Simulation summary

[PBEsol] Sr2Mn2ZnPb3 (space group I4mm): D(EF) = 0.814 states/eV per atom, spin polarisation near the Fermi level = -23.67 %, maximum atom-resolved spin moment = 3.369 μB
[HSE03] InSbSeTe2, 2D sheet, same cell size and shape as BiSbSeTe2 (remark: doubtful): electron affinity (EA) = 4.41 eV
[PBEsol] InGaAlSb3 (space group Cm), initial space group Cm, form 2: E − E(Cm, form 1) = -5.24 meV/atom
[PBEsol] Zr2TaNb2N5 (space group R3m): formation energy from the elements = -1.50 eV atom⁻¹